Simulation summary

1. ZrRuNiIn (F-43m): r²SCAN+rVV10 formation energy from the elements -0.41 eV/atom
2. β-Mg3As2 (P-3m1): WC formation energy from the elements -0.64 eV/atom; vs expt.: Mg3As2 (phase not stated): formation enthalpy -440 kJ/mol, or -0.91 eV/atom (298 K, Knudsen effusion mass spectrometry)
3. ilmenite-type zinc metastannate (R-3): WC formation energy from the elements -1.59 eV/atom
4. GeIn<sub>2</sub>SnSr<sub>3</sub> (Imm2): vdW-DF3-opt2 formation energy from the elements -0.57 eV/atom